Computed values

## gas-phase dissociation EtSH⁺ → C2H5 + SH⁺, parent molecule: ethanethiol
ωB97M-V//ωB97X-D3(BJ) results
remark: not checked against measurements
dissociation energy at 0 K: 4.35 eV

## gas-phase fragmentation of the ZrF₃(OH)⁻ anion to ZrF₃⁻ and neutral OH
ωB97M-V//ωB97X-D3(BJ) results
remark: not checked against measurements
dissociation energy at 0 K: 4.71 eV

## gas-phase dissociation ZnMe(CF3)⁺ → ZnMe + CF3⁺
ωB97M-V//ωB97X-D3(BJ) results
remark: not checked against measurements
dissociation energy at 0 K: 2.43 eV

## gas-phase dissociation AlMe2(NMe3)⁺ → AlMe2⁺ + NMe3
ωB97M-V//ωB97X-D3(BJ) results
remark: not checked against measurements
dissociation energy at 0 K: 2.48 eV

## the gas-phase dissociation IrO2(OH)⁺ → IrO2 + OH⁺
ωB97M-V//ωB97X-D3(BJ) results
remark: not checked against measurements; the double hybrid and the other functionals disagree
dissociation energy at 0 K: 6.06 eV

## gas-phase dissociation TiF4(NHMe2)⁺ (in loosely held pieces) → TiF3(NHMe2) + F⁺
ωB97M-V//ωB97X-D3(BJ) results
remark: not checked against measurements
dissociation energy at 0 K: 13.90 eV

## gas-phase unimolecular decomposition of the GeOI₂ cation to GeI₂ + O⁺
ωB97M-V//ωB97X-D3(BJ) results
remark: not checked against measurements
dissociation energy at 0 K: 7.73 eV

## the gas-phase dissociation InFCl⁻ → InF + Cl⁻
ωB97M-V//ωB97X-D3(BJ) results
remark: not checked against measurements
dissociation energy at 0 K: 1.40 eV

## gas-phase reaction HfH₂F⁻ → HfH₂ + F⁻
ωB97M-V//ωB97X-D3(BJ) results
remark: not checked against measurements; spin-contaminated
dissociation energy at 0 K: 4.31 eV

## gas-phase dissociation SiHMe(OEt)2⁺ → SiHMe(OEt)⁺ + OEt
ωB97M-V//ωB97X-D3(BJ) results
remark: not checked against measurements; a structure keeps a stray imaginary mode
dissociation energy at 0 K: 1.91 eV

## gas-phase reaction CuH⁻ → Cu⁻ + H
ωB97M-V//ωB97X-D3(BJ) results
remark: not checked against measurements
dissociation energy at 0 K: 2.00 eV

## the gas-phase dissociation IrOCl2⁻ → IrCl2⁻ + O
ωB97M-V//ωB97X-D3(BJ) results
remark: not checked against measurements
dissociation energy at 0 K: 3.84 eV